Computed values

TiGaF6 (space group No. 148) by DFT (PBEsol) => enthalpy of formation -2.95 eV/atom
CsHgAlF6 (space group No. 149) by hybrid DFT (HSE06) => enthalpy of formation -2.84 eV/atom
Sr2TiPtO6 (space group No. 87) by DFT (PBEsol) => enthalpy of formation -2.45 eV/atom
LuCr4C4 (space group I4/m) by DFT (PBEsol) => enthalpy of formation -0.27 eV/atom
In3Al3P5Sb (space group No. 156) by DFT (PBEsol) => enthalpy of formation -0.27 eV/atom
Ni4Ge (space group P-1) by DFT (r2SCAN) => enthalpy of formation -0.12 eV/atom
WC (space group No. 198) by MACE-MPA-0 (machine-learned potential) => enthalpy of formation 0.24 eV/atom [lab value: WC (α, P-6m2): formation enthalpy = -9.67 kcal/mol (298.15 K)]
PbMoF6 (space group No. 149) by DFT (LDA) (remark: doubtful: it includes the strain energy of another functional's geometry) => enthalpy of formation -2.52 eV/atom
Ti3Fe4Ga (space group No. 123) by hybrid DFT (HSE06) (remark: doubtful: it includes the strain energy of another functional's geometry) => enthalpy of formation 0.08 eV/atom
Pd2Cd (space group No. 12) by hybrid DFT (HSE06) => enthalpy of formation -0.48 eV/atom
Rb3TaTe4 (space group No. 217) by DFT (PBEsol) => enthalpy of formation -0.71 eV/atom
Hg4P2BrCl (space group No. 82) by vdW-DF2 (remark: doubtful: it includes the strain energy of another functional's geometry) => enthalpy of formation -0.03 eV/atom